First-principles data

| crystal | system | method | remark | result |
|---|---|---|---|---|
| amorphous In-Ga-Zn oxide (In:Ga:Zn = 5:1:6) | In atom (bonded to 5 O at 2.07 to 2.21 Å), defect-free, quenched sample 5 | LAK on r2SCAN geometries | such values missed their lab check, which had only other elements; a learned potential made the glass | quadrupole coupling C_Q of ¹¹⁵In -206 MHz |
| a-In–Ga–Zn–O with cation ratio In:Ga:Zn = 10:1:1 | In atom (bonded to 5 O; 3.83 Å from the defect) at an O vacancy with one H 2.5 Å away (charge -1; as H on metal; the missing O was bonded to 2 In and 1 Ga; the metals nearest to the vacant site are In at 1.4 Å, Ga at 1.6 Å, In at 2.2 Å, In at 3.2 Å and In at 3.5 Å) | LAK on r2SCAN geometries | such values missed their lab check, which had only other elements; a learned potential made the glass; metals trap two of the electrons, and in HSE06 such forms are almost never as stable as charge +1 | quadrupole coupling C_Q of ¹¹⁵In 183 MHz |
| amorphous InGaO_x (In/Ga = 1/2) | In atom (bonded to 6 O; to 5 O without the defect; 3.51 Å from the defect) at interstitial H (charge -1; as H on metal; nearest metals Ga at 1.7 Å, In at 2.1 Å, Ga at 2.5 Å, Ga at 3.1 Å and Ga at 3.4 Å) | LAK on r2SCAN geometries | such values missed their lab check, which had only other elements; a learned potential made the glass; usually not the lowest form at this charge | quadrupole coupling C_Q of ¹¹⁵In -147 MHz |
| amorphous InGaO_x (In/Ga = 3/1) | In atom (bonded to 5 O and 1 H; to 6 O without the defect; 2.01 Å from the defect) at an O vacancy holding one H (charge -1; as H on metal; the missing O was bonded to 4 In; nearest metals In at 2.0 Å, In at 2.3 Å, In at 2.3 Å, In at 2.3 Å and In at 3.6 Å) | LAK on r2SCAN geometries | such values missed their lab check, which had only other elements; a learned potential made the glass; it may ionize in a larger cell; metals trap two of the electrons, and in HSE06 such forms are almost never as stable as charge +1 | quadrupole coupling C_Q of ¹¹⁵In -125 MHz |
| a-In–Ga–Zn–O with cation ratio In:Ga:Zn = 1:1:2 | In atom (bonded to 5 O; 3.59 Å from the defect) at an O vacancy (charge +2; the missing O was bonded to 1 In and 2 Ga; nearest metals Ga at 1.8 Å, In at 2.4 Å, Ga at 2.7 Å, Ga at 3.2 Å and In at 3.6 Å) | LAK on r2SCAN geometries | such values missed their lab check, which had only other elements; a learned potential made the glass | quadrupole coupling C_Q of ¹¹⁵In 155 MHz |
| amorphous InZnO_x (In/Zn = 5/1) | In atom (bonded to 5 O at 2.11 to 2.17 Å), quenched, defect-free, sample ID 7 | LAK on r2SCAN geometries | such values missed their lab check, which had only other elements; a learned potential made the glass | quadrupole coupling C_Q of ¹¹⁵In 187 MHz |
| a-In–Ga–Zn–O with cation ratio In:Ga:Zn = 3:1:1 | In atom (with a share of the trapped electrons; neighbours O at 2.10, 2.12 and 2.21 Å; nearest metal Ga at 2.85 Å; 1.4 Å from the defect) at an O vacancy (charge 0; the missing O was bonded to 1 In and 2 Ga; nearest metals In at 1.4 Å, Ga at 1.8 Å, Ga at 2.3 Å, In at 3.5 Å and In at 3.5 Å) | LAK on r2SCAN geometries | such values missed their lab check, which had only other elements; a learned potential made the glass; it may ionize in a larger cell | quadrupole coupling C_Q of ¹¹⁵In -195 MHz; field-gradient asymmetry η 0.79 |
| amorphous InZnO_x (In/Zn = 1/2) | In atom (bonded to 6 O; 2.71 Å from the defect) at interstitial H (charge -1; as a hydroxyl; nearest metals Zn at 2.2 Å, Zn at 2.2 Å, Zn at 2.6 Å, In at 2.7 Å and In at 2.9 Å) | r²SCAN | such values missed their lab check, which had only other elements; a learned potential made the glass; it may ionize in a larger cell; metals trap two of the electrons, and in HSE06 such forms are almost never as stable as charge +1 | quadrupole coupling C_Q of ¹¹⁵In 200 MHz; field-gradient asymmetry η 0.28 |